Simulation summary

Task: estimate the HSE result for NaLiH2Se2 (Pnn2).
Answer: theoretical band gap E$_{g}$ 3.79 eV

Q: What does r²SCAN+D3(BJ) give for Nb$_{3}$VO$_{10}$ (Pm, No. 6)?
A: The volume is 12.2 A^3/atom.